When gaseous Ga(OEt)3⁺ (doublet, cation of: triethoxogallium) is calculated with ωB97X-D3(BJ), the zero point energy (ZPE) is 5.670 eV.
We ran ωB97X-D3(BJ) on gaseous Ta(NH2)4⁺ (singlet, cation of: tetraamidotantalum) and found that its zero point energy (ZPE) is 2.743 eV.
When gaseous ZnCl2(NCMe)⁻ (doublet, in loosely held pieces, anion of: (acetonitrile)dichlorozinc) is calculated with ωB97X-D3(BJ), the zero point energy (ZPE) is 1.307 eV.
We ran ωB97X-D3(BJ) on gaseous WO(NH2) (name: amidooxotungsten) and found that its zero point energy (ZPE) is 0.746 eV, its smallest harmonic wavenumber is 185 1/cm and its max. harmonic vib. freq. is 3660 1/cm.
When gaseous ZnCl(NC4H8)⁺ (doublet, cation of: chloro(pyrrolidino)zinc) is calculated with ωB97X-D3(BJ), the zero point energy (ZPE) is 3.258 eV.
We ran ωB97X-D3(BJ) on gaseous Ga(OEt)⁺ (doublet, cation of: ethoxogallium) and found that its zero point energy (ZPE) is 1.788 eV.
When gaseous MoCl5(NHMe2) (name: pentachloro(dimethylamine)molybdenum) is calculated with ωB97X-D3(BJ), the zero point energy (ZPE) is 2.849 eV.
When gaseous SiH2(SH)⁺ (singlet, cation of: dihydrido(sulfanyl)silicon) is calculated with ωB97X-D3(BJ), the zero point energy (ZPE) is 0.717 eV, the smallest harmonic wavenumber is 515 1/cm and the max. harmonic vib. freq. is 2703 1/cm.
We ran ωB97X-D3(BJ) on gaseous SO2Br⁻ (singlet, anion of: bromodioxosulfur) and found that its zero point energy (ZPE) is 0.229 eV.
When gaseous AlH2(nPr)⁺ (doublet, cation of: dihydrido(propyl)aluminium) is calculated with ωB97X-D3(BJ), the zero point energy (ZPE) is 2.863 eV.
When gaseous Fe(C4H6)(CO)⁻ (quartet, anion of: (butadiene)(carbonyl)iron) is calculated with ωB97X-D3(BJ), the zero point energy (ZPE) is 2.519 eV.
When gaseous CF3Br⁻ (doublet, anion of: bromotrifluoromethane) is calculated with ωB97X-D3(BJ), the zero point energy (ZPE) is 0.317 eV, the smallest harmonic wavenumber is 75 1/cm and the max. harmonic vib. freq. is 1109 1/cm.
When gaseous C2F3Br (name: bromotrifluoroethylene) is calculated with ωB97X-D3(BJ), the zero point energy (ZPE) is 0.541 eV, the smallest harmonic wavenumber is 159 1/cm and the max. harmonic vib. freq. is 1873 1/cm.
We ran ωB97X-D3(BJ) on gaseous GaH2(NHMe)⁻ (doublet, anion of: dihydrido(methylamido)gallium) (remark: the ion is at best metastable) and found that its zero point energy (ZPE) is 1.768 eV.
We ran ωB97X-D3(BJ) on gaseous IrFCl2 (name: dichlorofluoroiridium) and found that its zero point energy (ZPE) is 0.121 eV.
When gaseous InCl2(NEt2) (name: dichloro(diethylamido)indium) is calculated with ωB97X-D3(BJ), the zero point energy (ZPE) is 3.859 eV.